Computed values

Within DFT-PBE, the Cu-Ni-In compound CuNi3In2 (P-6m2, No. 187) is found to have a density of states within about 0.2 eV of the Fermi energy of 0.523 states/eV per atom.
CsCl-type RhMg (Pm-3m) was studied in DFT-r2SCAN, where its bulk modulus equals 130 GPa.
Within DFT-PBEsol, a nanosheet of ordered Ge2PBr0.5Cl0.5 (+6% uniaxial strain in its plane, at right angles to a shortest lattice vector) is found to have a strain energy of 7.646 meV/atom and a uniaxial stress (tension positive) of 2.065 N/m.
Within DFT-PBE, Sn5Si3 (P-43m) (remark: doubtful) is found to have an empirically estimated Vickers hardness of 2.960 GPa, a longitudinal wave velocity of the polycrystalline aggregate of 3.992 km s⁻¹, a S-wave velocity of the polycrystalline material of 2.043 km s⁻¹ and an elastic-constant Debye temperature T_D of 219.4 K.
ordered In0.5Ga0.5N (Pmc21, No. 26) was studied in PBE+D3, where its cell volume per atom equals 13.8 Å3/atom.
Within DFT-PBEsol, Cd2STe (P-4m2) is found to have an elastic stiffness constant C33 of 61.36 GPa, an elastic stiffness constant C44 of 20.30 GPa, a VRH Poisson's ratio of 0.362, a longitudinal wave velocity of the polycrystalline aggregate of 3.593 km s⁻¹, a S-wave velocity of the polycrystalline material of 1.668 km s⁻¹ and an elastic-constant Debye temperature T_D of 182.2 K.
the ytterbium zinc sulfide YbZnS2 (R-3m, No. 166) was studied in MACE-MPA-0 (machine-learned potential), where its formation energy per atom equals -1.30 eV atom⁻¹.
Within DFT-PBEsol, ordered YSc0.5In0.5N2 (R3m, No. 160) (+2.4% biaxial strain in the (11-20) plane) is found to have a cell length a of 3.402 Å, a lattice constant c of 33.01 Å, a density of 6.041 g/cm^3, a ⟨d_NN⟩ of 2.347 Å, a shortest center-to-vertex distance in the N coordination polyhedron of 2.283 Å and a longest N–neighbour distance in the first coordination sphere of 2.469 Å.
Within DFT (LDA), ordered HgSe0.4Te0.6 (C2, No. 5) (+1.5% biaxial strain in the (001) plane) is found to have a cell volume per atom of 30.4 Å3/atom.
Within SevenNet-0 (machine-learned potential), ZnMnS2 (R3m) (remark: not the ground state) is found to have a cell volume per atom of 21.1 Å3/atom.
CsTe2O6 (Fd-3m) was studied in DFT-PBE, where its formation energy per atom equals -1.14 eV atom⁻¹.
the nickel tin antimonide Ni3Sn2Sb2 (Cm, No. 8) (+1% biaxial strain in the (001) plane) was studied in SevenNet-0 (machine-learned potential), where its cell volume per atom equals 18.6 Å3/atom.